{"formula": "Ti3Zn2N", "sg": "P4132", "xc": "r²SCAN", "modulus of rigidity [GPa]": 107, "tensile modulus [GPa]": 260}
{"formula": "TaW4Si10", "sg": "I4/mmm", "xc": "r²SCAN", "modulus of rigidity [GPa]": 193, "tensile modulus [GPa]": 451}